Computed values

[PBEsol (partly with r²SCAN force constants) + T-matrix and Boltzmann transport] 4H-silicon carbide, Pt-on-C substitution, 4H, C k site, neutral defect, directionally averaged (remark: the same calculation in r2SCAN missed its lab check; from a small supercell, whose images affect the defect strongly): κ_ph (T = 300 K, n_def = 1 × 10¹⁷ cm⁻³) = 419 W/m·K, lattice thermal conductivity at 300 K for a defect concentration of 1 × 10¹⁸ cm⁻³ = 385 W/m·K, κ_L at 300 K with 1 × 10¹⁹ defects/cm³ = 269 W/m·K, lattice thermal conductivity (LTC) with 1 × 10^20 defects/cm^3 at T = 300 K = 105 W/m·K